InCu [Pmma]
functional: r²SCAN+rVV10
formation energy: 0.08 eV per atom

Sc₂SbS [P6̄m2]
functional: HSE06
remark: doubtful: it includes the strain energy of another functional's geometry
formation energy: -1.47 eV per atom

BaRu2AsP [I4mm]
functional: LDA
formation energy: -0.83 eV per atom

TaRuIrCo [Pmmm]
functional: PBEsol
formation energy: -0.39 eV per atom

SnGe₃C₂ [P3m1]
functional: LDA
remark: doubtful: it includes the strain energy of another functional's geometry
formation energy: 0.66 eV per atom

Sn₂Ge₂Se₃Te [Pm]
functional: r2SCAN
remark: doubtful: it includes the strain energy of another functional's geometry
formation energy: -0.24 eV per atom

LaCu₄In [F4̄3m]
functional: rev-vdW-DF2
remark: doubtful: it includes the strain energy of another functional's geometry
formation energy: -0.22 eV per atom

CaSrAgGa [F4̄3m]
functional: PET-OMAD-S (machine-learned potential)
formation energy: -0.29 eV per atom

SrMg₃S₄ [P4/mmm]
functional: revTPSS
remark: doubtful: it includes the strain energy of another functional's geometry
formation energy: -1.61 eV per atom

Cd2SeTe [Pmc21]
functional: PET-OMat-S (machine-learned potential)
formation energy: -0.53 eV per atom

NaLiSn₂Cl₆ [R3]
functional: PET-MAD-S 1.6 (machine-learned potential)
formation energy: -1.52 eV per atom

CsTlCaBrI₃ [Imm2]
functional: PBEsol
formation energy: -1.52 eV per atom

Ti₄AuAg [Cmmm]
functional: PBEsol
formation energy: -0.23 eV per atom

TiNb₃B₄ [Cm]
functional: PET-OMat-S (machine-learned potential)
formation energy: -0.80 eV per atom

CsNaPbF6 [P312]
functional: SevenNet-l3i5 (machine-learned potential)
formation energy: -2.46 eV per atom

Ba₄Sn₃O₁₀ [I4/mmm]
functional: r2SCAN
formation energy: -2.53 eV per atom

YIn2ScN4 [Pm]
functional: RPA@r²SCAN
formation energy: -0.86 eV per atom

BaCa₃O₄ [P6₃/mmc]
functional: PBEsol
formation energy: -2.73 eV per atom

Zr₃PdAl₃Ge₂ [P6̄2m]
functional: mBEEF
formation energy: -0.77 eV per atom

In₄AsPBi₂ [I4̄]
functional: rev-vdW-DF2
formation energy: -0.04 eV per atom

Li₂TlAsBr₆ [R3̄]
functional: LDA
formation energy: -1.21 eV per atom

In₃GaAlP₅ [Cm]
functional: HSE06
formation energy: -0.44 eV per atom

Ca₂Hf₃O₈ [C2/m]
functional: MS0
formation energy: -3.59 eV per atom

magnesium indium sulfide [P4̄2m]
functional: PET-MAD-S 1.6 (machine-learned potential)
formation energy: -1.03 eV per atom